Computed values

* ordered Ba0.5Sr0.5Fe2Se4 (#83): DFT (r2SCAN) (remark: not the ground state; doubtful: the cell and its end members may not have kept one structure) enthalpy of mixing ΔH_mix from the I4/m end members BaFe2Se4 and SrFe2Se4 -96.67 meV/atom